Simulation summary

- ordered CaAl₃.₅Ga₀.₅O₇ in #1: DFT-PBE transverse speed of sound in a polycrystal 3.819 km/s, elastic Debye temperature 542.8 K
- Ta5NbO15 in P1: SevenNet-0+D3(BJ) (machine-learned potential) transverse speed of sound in a polycrystal 2.660 km/s, elastic Debye temperature 376.1 K
- AgCs₅SeS₂ in #8: PET-OMAD-S+D3(BJ) (machine-learned potential) transverse speed of sound in a polycrystal 1.233 km/s, elastic Debye temperature 123.5 K
- AuAg₃Mg₄ in #229: PET-MAD-S 1.6 (machine-learned potential) transverse speed of sound in a polycrystal 2.075 km/s, elastic Debye temperature 265.1 K
- Ba3Sr in Fm-3m: DFT (r2SCAN) transverse speed of sound in a polycrystal 1.300 km/s, elastic Debye temperature 108.1 K
- ordered CdTe₀.₂₅S₀.₂₅Se₀.₅ in #8: DFT-PBE transverse speed of sound in a polycrystal 1.661 km/s, elastic Debye temperature 178.2 K
- Sc2B2S5O in C2: MACE-MPA-0 (machine-learned potential) transverse speed of sound in a polycrystal 3.154 km/s, elastic Debye temperature 407.5 K
- Ta2Nb2MoWP6 in Amm2: SevenNet-0 (machine-learned potential) transverse speed of sound in a polycrystal 2.772 km/s, elastic Debye temperature 372.2 K
- Mg2ZnCdW4O16 in C2: MACE-MPA-0 (machine-learned potential) transverse speed of sound in a polycrystal 2.721 km/s, elastic Debye temperature 395.9 K
- LaKC₂O₆ in #8: DFT-PBEsol transverse speed of sound in a polycrystal 2.320 km/s, elastic Debye temperature 323.9 K
- ZnAl₃Ga₄ in #8: PET-MAD-S 1.6 (machine-learned potential) transverse speed of sound in a polycrystal 2.796 km/s, elastic Debye temperature 347.7 K
- Mg2SiGeAs4 in I-4: DFT (r2SCAN) transverse speed of sound in a polycrystal 2.825 km/s, elastic Debye temperature 325.3 K
- TiHf₂Si₃C₆ in #8: PET-MAD-S 1.6+D3(BJ) (machine-learned potential) transverse speed of sound in a polycrystal 3.432 km/s, elastic Debye temperature 494.1 K
- Ga₃AlCaO₇ in #1: DFT-PBE transverse speed of sound in a polycrystal 3.121 km/s, elastic Debye temperature 435.7 K
- Hf2Ti4SiGeO16 in I222: MACE-MPA-0 (machine-learned potential) transverse speed of sound in a polycrystal 3.313 km/s, elastic Debye temperature 486.6 K
- ordered BaSe₁.₅S₀.₅ in #1: PET-MAD-S 1.6 (machine-learned potential) transverse speed of sound in a polycrystal 1.633 km/s, elastic Debye temperature 170.5 K